Calculated properties

a-GaZnO (Ga:Zn = 1:2), O atom (bonded to 1 Ga and 3 Zn; 2.95 Å from the defect) at an O vacancy holding one H (charge +1; as H on metal; the missing O was bonded to 1 Ga and 2 Zn; nearest metals Ga at 1.7 Å, Zn at 1.9 Å, Zn at 3.3 Å, Zn at 3.3 Å and Ga at 3.3 Å) | HSE06 on r²SCAN geometries (remark: such values missed their lab check; a learned potential made the glass) | oxygen-17 quadrupolar coupling C_Q: 2.54 MHz
amorphous InGaZnO_x (In/Ga/Zn molar ratio 2/1/3), O atom (bonded to 1 In and 3 Zn; 2.54 Å from the defect) at an O vacancy holding one H (charge +1; as H on metal; the missing O was bonded to 2 In and 2 Zn; nearest metals Zn at 1.8 Å, In at 2.0 Å, In at 2.5 Å, Zn at 2.7 Å and In at 3.5 Å) | LAK on r²SCAN geometries (remark: such values missed their lab check; a learned potential made the glass) | oxygen-17 quadrupolar coupling C_Q: 1.41 MHz
a-InGaO (In:Ga = 1:5), O atom (bonded to 3 Ga; 2.73 Å from the defect) at an O vacancy holding two H (charge 0; as two H on metals; the missing O was bonded to 3 Ga; nearest metals Ga at 2.0 Å, Ga at 2.1 Å, Ga at 2.5 Å, Ga at 3.4 Å and In at 3.5 Å) | HSE06 on r²SCAN geometries (remark: such values missed their lab check; a learned potential made the glass) | oxygen-17 quadrupolar coupling C_Q: 5.26 MHz
a-GaZnO (Ga:Zn = 5:1), O atom (bonded to 3 Ga at 1.81 to 1.94 Å), no defects, quench #5 | r²SCAN with semicore states (remark: such values missed their lab check; a learned potential made the glass) | oxygen-17 quadrupolar coupling C_Q: 5.03 MHz
amorphous InGaZnO_x (In/Ga/Zn molar ratio 1/2/1), O atom (bonded to 1 In and 2 Ga; 3.76 Å from the defect) at interstitial H (charge +1; as a hydroxyl; nearest metals Ga at 2.5 Å, In at 2.7 Å, In at 3.0 Å, Zn at 3.0 Å and Ga at 3.1 Å) | r²SCAN (remark: such values missed their lab check; a learned potential made the glass) | oxygen-17 quadrupolar coupling C_Q: 5.24 MHz | EFG tensor asymmetry: 0.86
a-GaZnO (Ga:Zn = 1:5), O atom (bonded to 4 Zn; 3.24 Å from the defect) (the higher in coupling of 2 such) at an O vacancy (charge 0; the missing O was bonded to 4 Zn; nearest metals Zn at 1.5 Å, Zn at 1.5 Å, Zn at 1.9 Å, Zn at 2.4 Å and Zn at 3.4 Å) | LAK on r²SCAN geometries (remark: such values missed their lab check; a learned potential made the glass) | oxygen-17 quadrupolar coupling C_Q: 1.75 MHz
a-InZnO (In:Zn = 2:1), O atom (bonded to 2 In and 1 Zn; 3.24 Å from the defect) at an O vacancy (charge 0; the missing O was bonded to 4 In; nearest metals In at 1.7 Å, In at 2.4 Å, In at 2.5 Å, In at 2.8 Å and Zn at 3.7 Å) | HSE06 on r²SCAN geometries (remark: such values missed their lab check; a learned potential made the glass; includes a lasting rearrangement of the glass) | oxygen-17 quadrupolar coupling C_Q: 4.98 MHz
amorphous InGaZnO_x (In/Ga/Zn molar ratio 1/3/2), O atom (bonded to 1 Ga and 3 Zn at 1.87 to 2.15 Å), no defects, quench #6 | LAK on r²SCAN geometries (remark: such values missed their lab check; a learned potential made the glass) | oxygen-17 quadrupolar coupling C_Q: 2.50 MHz
amorphous InGaZnO_x (In/Ga/Zn molar ratio 3/2/1), O atom (bonded to 3 In and 1 Zn at 1.95 to 2.54 Å), no defects, quench #3 | r²SCAN with semicore states (remark: such values missed their lab check; a learned potential made the glass) | oxygen-17 quadrupolar coupling C_Q: 1.68 MHz
amorphous In-Ga oxide (In:Ga = 1:2), O atom (neighbours Ga at 1.86 Å (which has 5 O), Ga at 1.98 Å (4 O), In at 2.07 Å (5 O); 2.44 Å from the defect) at interstitial H (charge -1; as H on metal; nearest metals Ga at 1.6 Å, Ga at 2.0 Å, Ga at 2.9 Å, Ga at 3.0 Å and In at 3.1 Å) | LAK on r²SCAN geometries (remark: such values missed their lab check; a learned potential made the glass; usually not the lowest form at this charge) | oxygen-17 quadrupolar coupling C_Q: 5.70 MHz | EFG tensor asymmetry: 0.11
a-InGaO (In:Ga = 2:1), O atom (bonded to 2 In and 2 Ga; 3.05 Å from the defect) at interstitial H (charge -1; as H on metal; nearest metals Ga at 1.8 Å, In at 1.9 Å, Ga at 2.5 Å, Ga at 2.9 Å and Ga at 3.1 Å) | HSE06 on r²SCAN geometries (remark: such values missed their lab check; a learned potential made the glass; usually not the lowest form at this charge) | oxygen-17 quadrupolar coupling C_Q: 2.79 MHz
amorphous In-Ga-Zn oxide (In:Ga:Zn = 4:1:1), O atom (bonded to 2 In and 1 Ga; 2.68 Å from the defect) at an O vacancy with one H 4.2 Å away (charge -1; as H on metal; the missing O was bonded to 1 In and 2 Ga; the metals nearest to the vacant site are Zn at 1.7 Å, In at 1.8 Å, In at 2.3 Å, In at 2.4 Å and Ga at 3.5 Å) | r²SCAN (remark: such values missed their lab check; a learned potential made the glass; metals trap two of the electrons, and in HSE06 such forms are almost never as stable as charge +1) | oxygen-17 quadrupolar coupling C_Q: 5.36 MHz | EFG tensor asymmetry: 0.65
InGaZnO4 in the amorphous phase, O atom (bonded to 1 In and 3 Ga; 3.14 Å from the defect) at an O vacancy holding one H (charge -1; as H on metal; the missing O was bonded to 2 In, 1 Ga and 1 Zn; nearest metals In at 1.8 Å, Zn at 1.9 Å, Ga at 2.3 Å, In at 2.6 Å and Zn at 3.0 Å) | r²SCAN (remark: such values missed their lab check; a learned potential made the glass; it may ionize in a larger cell; metals trap two of the electrons, and in HSE06 such forms are almost never as stable as charge +1) | oxygen-17 quadrupolar coupling C_Q: -2.94 MHz | EFG tensor asymmetry: 0.76
amorphous Ga-Zn oxide (Ga:Zn = 1:1), O atom (bonded to 2 Ga and 1 Zn; 3.17 Å from the defect) at an O vacancy holding one H (charge -1; as H on metal; the missing O was bonded to 2 Ga and 1 Zn; nearest metals Zn at 1.7 Å, Ga at 1.7 Å, Ga at 2.1 Å, Zn at 3.4 Å and Ga at 3.5 Å) | LAK on r²SCAN geometries (remark: such values missed their lab check; a learned potential made the glass; metals trap two of the electrons) | oxygen-17 quadrupolar coupling C_Q: 5.14 MHz
Ga2O3 in the amorphous phase, O atom (bonded to 3 Ga; 3.60 Å from the defect) at interstitial H (charge +1; as a hydroxyl; nearest metals Ga at 2.4 Å, Ga at 2.5 Å, Ga at 2.5 Å, Ga at 2.6 Å and Ga at 3.0 Å) | LAK on r²SCAN geometries (remark: such values missed their lab check; a learned potential made the glass) | oxygen-17 quadrupolar coupling C_Q: 5.85 MHz
amorphous InGaZnO_x (In/Ga/Zn molar ratio 1/3/6), O atom (of a hydroxyl; neighbours Ga at 2.00 Å (which has 5 O), Zn at 2.10 Å (4 O), Zn at 2.15 Å (3 O); H at 0.987 Å; 0.99 Å from the defect) at interstitial H (charge -1; as a hydroxyl; nearest metals Zn at 2.6 Å, Zn at 2.6 Å, Zn at 2.6 Å, Ga at 2.6 Å and Zn at 2.8 Å) | LAK on r²SCAN geometries (remark: such values missed their lab check; a learned potential made the glass; it may ionize in a larger cell; metals trap two of the electrons, and in HSE06 such forms are almost never as stable as charge +1; includes a lasting rearrangement of the glass) | oxygen-17 quadrupolar coupling C_Q: -5.74 MHz | EFG tensor asymmetry: 0.66
amorphous InGaZnO_x (In/Ga/Zn molar ratio 4/2/3), O atom (bonded to 2 In and 1 Ga; 3.72 Å from the defect) at an O vacancy holding one H (charge -1; as H on metal; the missing O was bonded to 3 In and 1 Zn; nearest metals In at 2.0 Å, In at 2.0 Å, Zn at 2.3 Å, In at 2.7 Å and Zn at 3.2 Å) | LAK on r²SCAN geometries (remark: such values missed their lab check; a learned potential made the glass; it may ionize in a larger cell; metals trap two of the electrons, and in HSE06 such forms are almost never as stable as charge +1) | oxygen-17 quadrupolar coupling C_Q: 4.77 MHz
amorphous In-Ga-Zn oxide (In:Ga:Zn = 10:1:1), O atom (bonded to 3 In and 1 Zn; 2.87 Å from the defect) at interstitial H (charge -1; as H on metal; nearest metals In at 1.8 Å, Zn at 2.7 Å, In at 2.9 Å, In at 3.3 Å and Ga at 3.3 Å) | HSE06 on r²SCAN geometries (remark: such values missed their lab check; a learned potential made the glass; the structure isn't a minimum in HSE06; usually not the lowest form at this charge) | oxygen-17 quadrupolar coupling C_Q: 1.81 MHz
amorphous In-Ga-Zn oxide (In:Ga:Zn = 2:1:1), O atom (bonded to 1 In, 1 Ga and 1 Zn; to 2 In, 1 Ga and 1 Zn without the defect; 2.62 Å from the defect) at an O vacancy with one H 3.7 Å away (charge -1; as H on metal; the missing O was bonded to 1 In, 1 Ga and 1 Zn; the metals nearest to the vacant site are In at 2.2 Å, In at 2.6 Å, Ga at 3.3 Å, Zn at 3.6 Å and Ga at 3.8 Å) | LAK on r²SCAN geometries (remark: such values missed their lab check; a learned potential made the glass; it may ionize in a larger cell; metals trap two of the electrons, and in HSE06 such forms are almost never as stable as charge +1; includes a lasting rearrangement of the glass) | oxygen-17 quadrupolar coupling C_Q: 5.84 MHz
amorphous InGaZnO_x (In/Ga/Zn molar ratio 2/3/1), O atom (bonded to 2 In and 1 Zn; 2.89 Å from the defect) at interstitial H (charge -1; as H on metal; nearest metals Zn at 1.6 Å, Ga at 1.7 Å, Ga at 3.2 Å, Ga at 3.5 Å and Zn at 3.6 Å) | r²SCAN (remark: such values missed their lab check; a learned potential made the glass; usually not the lowest form at this charge) | oxygen-17 quadrupolar coupling C_Q: 4.92 MHz | EFG tensor asymmetry: 0.35
amorphous In-Zn oxide (In:Zn = 1:3), O atom (bonded to 3 In and 1 Zn; 2.72 Å from the defect) at an O vacancy holding one H (charge -1; as H on metal; the missing O was bonded to 1 In and 3 Zn; nearest metals Zn at 1.3 Å, In at 2.0 Å, Zn at 2.1 Å, Zn at 2.3 Å and Zn at 3.1 Å) | LAK on r²SCAN geometries (remark: such values missed their lab check; a learned potential made the glass; it may ionize in a larger cell; metals trap two of the electrons, and in HSE06 such forms are almost never as stable as charge +1) | oxygen-17 quadrupolar coupling C_Q: 1.47 MHz
amorphous In-Ga-Zn oxide (In:Ga:Zn = 1:4:1), O atom (bonded to 1 In, 2 Ga and 1 Zn; 2.77 Å from the defect) at interstitial H (charge -1; as H on metal; nearest metals Ga at 1.6 Å, Ga at 1.8 Å, Zn at 2.8 Å, Ga at 3.1 Å and In at 3.2 Å) | HSE06 on r²SCAN geometries (remark: such values missed their lab check; a learned potential made the glass; usually not the lowest form at this charge; the sign means little, as η is near 1) | oxygen-17 quadrupolar coupling C_Q: 2.04 MHz
a-InZnO (In:Zn = 5:1), O atom (bonded to 3 In; 3.16 Å from the defect) at interstitial H (charge +1; as a hydroxyl; nearest metals In at 2.6 Å, In at 2.8 Å, In at 2.9 Å, In at 2.9 Å and In at 3.1 Å) | LAK on r²SCAN geometries (remark: such values missed their lab check; a learned potential made the glass) | oxygen-17 quadrupolar coupling C_Q: 4.99 MHz
a-InZnO (In:Zn = 1:1), O atom (bonded to 3 In; 3.60 Å from the defect) at an O vacancy (charge 0; the missing O was bonded to 3 In and 1 Zn; nearest metals Zn at 1.6 Å, In at 2.0 Å, In at 2.0 Å, In at 2.9 Å and In at 3.1 Å) | r²SCAN (remark: such values missed their lab check; a learned potential made the glass) | oxygen-17 quadrupolar coupling C_Q: 4.47 MHz | EFG tensor asymmetry: 0.33
a-GaZnO (Ga:Zn = 2:1), O atom (bonded to 3 Ga; 1.65 Å from the defect) at interstitial H (charge -1; as a hydroxyl; nearest metals Ga at 2.2 Å, Ga at 2.2 Å, Zn at 2.4 Å, Ga at 2.9 Å and Ga at 3.1 Å) | r²SCAN (remark: such values missed their lab check; a learned potential made the glass; metals trap two of the electrons) | oxygen-17 quadrupolar coupling C_Q: 4.35 MHz | EFG tensor asymmetry: 0.71
amorphous InGaZnO_x (In/Ga/Zn molar ratio 2/1/2), O atom (bonded to 1 In and 2 Zn; 3.03 Å from the defect) at an O vacancy holding two H (charge 0; as two H on metals; the missing O was bonded to 2 In and 1 Zn; nearest metals Zn at 2.0 Å, In at 2.1 Å, Zn at 2.9 Å, In at 3.1 Å and Zn at 3.4 Å) | r²SCAN (remark: such values missed their lab check; a learned potential made the glass; includes a lasting rearrangement of the glass) | oxygen-17 quadrupolar coupling C_Q: 5.40 MHz | EFG tensor asymmetry: 0.26
a-InGaO (In:Ga = 3:1), O atom (bonded to 1 In and 2 Ga; 3.26 Å from the defect) at interstitial H (charge -1; as a hydroxyl; nearest metals Ga at 2.7 Å, Ga at 2.7 Å, In at 2.8 Å, In at 2.8 Å and Ga at 3.2 Å) | r²SCAN (remark: such values missed their lab check; a learned potential made the glass; metals trap two of the electrons, and in HSE06 such forms are almost never as stable as charge +1; includes a lasting rearrangement of the glass) | oxygen-17 quadrupolar coupling C_Q: 4.40 MHz | EFG tensor asymmetry: 0.73
amorphous In2O3, O atom (bonded to 4 In; 3.11 Å from the defect) at an O vacancy holding one H (charge +1; as H on metal; the missing O was bonded to 4 In; nearest metals In at 2.3 Å, In at 2.4 Å, In at 2.5 Å, In at 2.6 Å and In at 3.5 Å) | LAK on r²SCAN geometries (remark: such values missed their lab check; a learned potential made the glass) | oxygen-17 quadrupolar coupling C_Q: 1.41 MHz
amorphous In-Zn oxide (In:Zn = 1:5), O atom (bonded to 4 Zn at 1.93 to 2.04 Å), defect-free, quenched sample 4 | LAK on r²SCAN geometries (remark: such values missed their lab check; a learned potential made the glass) | oxygen-17 quadrupolar coupling C_Q: -2.23 MHz
amorphous In-Ga oxide (In:Ga = 1:1), O atom (bonded to 3 In; 3.03 Å from the defect) at an O vacancy holding two H (charge 0; as two H on metals; the missing O was bonded to 2 In and 2 Ga; nearest metals Ga at 2.2 Å, Ga at 2.2 Å, In at 2.3 Å, In at 2.8 Å and In at 3.4 Å) | LAK on r²SCAN geometries (remark: such values missed their lab check; a learned potential made the glass) | oxygen-17 quadrupolar coupling C_Q: 4.43 MHz